| compound | symmetry | method | remark | CBM effective mass [m0] |
|---|---|---|---|---|
| triclinic SnAg2BeTe3S | P1 | r2SCAN meta-GGA | - | 0.27 |
| K2PbSeTe | P21/m | r2SCAN meta-GGA | - | 0.40 |
| tetragonal ZrGeO4 | I4_1/amd | DFT-LDA | - | 0.59 |
| monoclinic GaBiO3 | Cm | HSE06 hybrid DFT | - | 0.38 |
| triclinic AlGaHgS3Se | P1 | WC | - | 0.19 |
| monoclinic Zn4Cd4Te3S5 | Cm | r2SCAN meta-GGA | - | 0.15 |
| cubic Tl2PdBr6 | Fm-3m | GGA-PBEsol | doubtful: the gap is so narrow that the bands may be inverted | 0.30 |
| monoclinic InZn2NaS4 | Cm | GGA-PBEsol | - | 0.18 |
| Cd2Zn4S2Te3Se | Cm | r2SCAN meta-GGA | - | 0.13 |
| TaNbO5 | Cm | HLE17 | - | 0.85 |
| tetragonal ZnSr2O2I2 | I4/mmm | GGA-PBEsol | - | 0.32 |
| tetragonal Hg2Cd2MgSe5 | I-4m2 | mTASK | - | 0.15 |
| Lu2SbPO8 | P-42m | TASK | doubtful | 0.88 |
| trigonal Nb4Sr4BaO15 | P3m1 | GGA-PBEsol | - | 0.83 |
| RbInSeS | P2/m | r2SCAN meta-GGA | - | 0.20 |
| BeSiAs2 | Pmn21 | GGA-PBEsol | - | 0.32 |
| triclinic HgZn3Ba8O12 | P1 | GGA-PBEsol | - | 0.57 |
| triclinic Bi4O7 | P-1 | GGA-PBEsol | - | 1.33 |
| monoclinic GaIn7Se5S3 | Pm | PBEsol+D3(BJ) | - | 0.11 |
| monoclinic Zn2HgBe3Te6 | Cm | HSEsol | doubtful | 0.39 |
| monoclinic Al2InP3 | C2/m | r2SCAN meta-GGA | doubtful | 0.24 |
| Ba5TaNb3O15 | P3m1 | r2SCAN meta-GGA | - | 1.02 |
| orthorhombic Al4Cu2AsPSe4 | C222 | optB88-vdW | - | 0.18 |
| monoclinic Mg6TeSe5 | C2/m | vdW-DF-cx | doubtful | 0.28 |
| trigonal LaH2I | P-3m1 | N12-SX | - | 0.77 |
| Rb2BaSn2Se4 | C2/m | TASK | - | 0.39 |
| orthorhombic HgMgTe2 | Pmn2_1 | GLLB-SC | - | 0.12 |
| SrAl2S4 | I422 | DFT-LDA | - | 0.51 |
| Mg4Ga2BiSbN8 | Pm | optPBE-vdW | doubtful: the gap is so narrow that the bands may be inverted | 0.09 |
| monoclinic Nb2ScLuO8 | P2 | GGA-PBEsol | - | 1.98 |
| monoclinic Mg6Se4TeS | Cm | r2SCAN meta-GGA | - | 0.23 |
| tetragonal CoCu2Br4 | I-42m | HISS | - | 3.52 |